Crystal & Symmetry & System & Theory & Remark & Result \\
\hline
Cu32Hg15MnO64 & I-4 & - & r2SCAN+U & the magnetic order is undecided & site magnetic moment (max.) 4.29 μ_B; saturation magnetic polarisation J$_s$ 0.05 T \\
Sc$_5$Hf$_5$Ge$_6$ & No. 38 & - & r2SCAN+rVV10 & - & ρ$_{calc}$ 8.48 g/cm3; E$_{compound}$ − E$_{competing}$ phases 24 meV atom⁻¹; E$_{coh}$ 5.76 eV per atom; total density of states (TDOS) at E$_F$ 0.39 per eV per atom \\
Sr$_3$Fe$_2$TeO$_9$ & No. 164 & - & r2SCAN meta-GGA & - & shear modulus μ 76 GPa; modulus of elasticity in tension 195 GPa \\
TlBiO$_3$ & No. 62 & - & rev-vdW-DF2 & - & mean atomic volume 15.0 Å³/atom \\
In$_3$GaP$_4$ & No. 121 & - & r2SCAN+rVV10 & - & ρ$_{calc}$ 4.65 g/cm3; E$_{compound}$ − E$_{competing}$ phases 10 meV atom⁻¹; E$_{coh}$ 3.53 eV per atom \\
Mg$_7$In$_2$ & No. 162 & - & r2SCAN meta-GGA & - & ρ$_{calc}$ 3.24 g/cm3; E$_{compound}$ − E$_{competing}$ phases 51 meV atom⁻¹; E$_{coh}$ 1.91 eV per atom; total density of states (TDOS) at E$_F$ 0.33 per eV per atom \\
Y$_3$AlSe$_6$ & No. 36 & - & G0W0@r2SCAN & - & computed minimum direct gap minus fundamental gap from G0W0, excluding exciton binding 0.00 eV \\
A15 Ti$_3$Ir(2 1 1) surface & - & - & r2SCAN meta-GGA & - & surface energy 2.08 J/m² \\
CoIn$_8$Ga$_7$Sb$_{16}$ & No. 121 & - & r2SCAN+rVV10 & - & ρ$_{calc}$ 5.68 g/cm3; E$_{compound}$ − E$_{competing}$ phases 61 meV atom⁻¹; E$_{coh}$ 3.02 eV per atom; total density of states (TDOS) at E$_F$ 0.11 per eV per atom \\
Sr$_3$GeO$_5$ & No. 130 & - & DD-r2SCANH with spin-orbit coupling & - & computed E$_g$ 6.14 eV \\
tetragonal HgLi$_{2}$SnTe$_{4}$ & I$\bar{4}$2m, tetragonal & - & r2SCAN+rVV10 & - & bulk modulus B$_0$ 29 GPa \\
AgZn3GaS5 & P1 & - & r2SCAN meta-GGA & - & shear modulus μ 29 GPa; modulus of elasticity in tension 78 GPa \\
DyCr4Al8 & I4/mmm & - & r2SCAN+rVV10 & - & shear modulus μ 88 GPa; modulus of elasticity in tension 205 GPa \\
AgMgInSe$_3$ & No. 20 & - & r2SCAN+rVV10 & - & bulk modulus B$_0$ 52 GPa \\
GdBi$_3$ & No. 194 & - & r2SCAN+rVV10 & - & ρ$_{calc}$ 10.93 g/cm3; E$_{compound}$ − E$_{competing}$ phases 138 meV atom⁻¹; E$_{coh}$ 3.39 eV per atom; total density of states (TDOS) at E$_F$ 0.54 per eV per atom \\
YBi$_{15}$O$_{24}$ & No. 1 & - & r2SCANh & - & computed band gap including spin-orbit coupling 3.36 eV; ρ$_{calc}$ 8.51 g/cm3; E$_{compound}$ − E$_{competing}$ phases 33 meV atom⁻¹ \\
LaCuSe$_2$ & No. 14 & - & r2SCAN meta-GGA & - & computed E$_g$ 1.21 eV \\
MnCo & No. 221 & - & r2SCAN meta-GGA & - & lowest formation energy of an A$_B$ + B$_A$ antisite defect pair -0.43 eV \\
wolframite-type ScTaO4 & P2/c & - & r2SCAN+rVV10 & - & mean atomic volume 11.6 Å³/atom \\
Bi$_3$InTa$_4$O$_{16}$ & No. 1 & - & r2SCAN+rVV10 & - & electron density-of-states effective mass 4.86 m₀; hole density-of-states effective mass 4.52 m₀; smallest vertical gap to the next band up among states near the conduction band edge 0.05 eV; effective electron mass m$_n$* in the direction of lowest mass 1.74 m₀; electron effective mass in the heaviest direction 3.05 m₀; energy of the lowest opposite-spin conduction state above the conduction band minimum 0.00 eV \\
PtAu2Sn4 & C2/m & (40-1) surface & RPBE & - & electron work function 4.16 eV \\
NiSi64 & R-3m & (10-11) surface, no spin & r2SCAN meta-GGA & - & surface energy 1.45 J/m² \\
Ag3 Pr1 Te3 & No. 148 & - & r2SCAN meta-GGA & - & r2SCAN electronic dielectric constant 10.25 \\
Th$_4$Ru$_7$Ge$_6$(1 1 1) surface & No. 229 & - & RPBE & - & DFT-RPBE adsorption energy E$_{ad}$ of molecularly adsorbed N$_2$ -0.28 eV \\